| formula | symmetry | case | functional | remark | result | measured |
|---|---|---|---|---|---|---|
| CuAu-I-type GaSb<sub>0.5</sub>As<sub>0.5</sub> | - | - | G0W0 from r2SCAN, with spin-orbit coupling where it matters, averaged at 300 K, over all directions | - | G₀W₀ mean hole effective mass m<sub>h</sub>* 0.30 m0 | - |
| Al<sub>3</sub>O<sub>3</sub>N | No. 176 | - | HSE | - | theoretical min. direct gap 2.72 eV; crystallographic density D<sub>x</sub> 2.91 g cm⁻³; E<sub>compound</sub> − E<sub>competing</sub> phases 118 meV/atom | Al3O3N (cubic, Fd-3m): density 3.78 g/cm³ (calculated from lattice parameter) |
| beryllium cadmium arsenide BeCdAs<sub>4</sub> | No. 22 | (131) face | r²SCAN | may be polar | specific surface energy 0.55 J/m^2 | - |
| ScInSb<sub>2</sub>B<sub>3</sub>N<sub>3</sub>Te<sub>6</sub> | No. 143 | (0001) face | r2SCAN+rVV10 | - | specific surface energy 0.15 J/m^2 | - |
| Y3Al5Si | P-62m | (0001) surface | GGA-PBEsol | - | specific surface energy 1.44 J/m^2 | - |
| Y4As3 | R-3m | - | r²SCAN | - | electron–phonon coupling constant times mean square phonon energy in r2SCAN 53 meV²; logarithmic average phonon frequency ω<sub>log</sub> in r2SCAN 12.1 meV | - |
| La<sub>8</sub>LuSc<sub>5</sub>Al<sub>2</sub>O<sub>24</sub> | No. 2 | - | HSE | - | theoretical band gap E<sub>g</sub> 6.05 eV | - |
| Sc6CrS8 | I4/mmm | - | r2SCAN+rVV10 | - | crystallographic density D<sub>x</sub> 3.49 g cm⁻³; E<sub>compound</sub> − E<sub>competing</sub> phases 61 meV/atom; cohesive energy per atom 5.59 eV/atom; density of states at the Fermi energy 0.32 per eV per atom | - |
| Cs4VSe4 | P-43n | - | r²SCAN | - | formation energy -1.32 eV/atom | - |
| Th3As4 | I-43d | - | r²SCAN | - | magnetic moment 0.00 μB/atom | - |
| B3 beryllium telluride | - | - | HSE06+D3, of the electrons alone, at long wavelengths | - | refractive index 2.628; birefringence Δn 0.000 | refractive index 2.65 (at 589 nm) |
| barium gold phosphide Ba<sub>2</sub>AuP | No. 63 | (010) face | r2SCAN+rVV10 | - | specific surface energy 0.62 J/m^2 | - |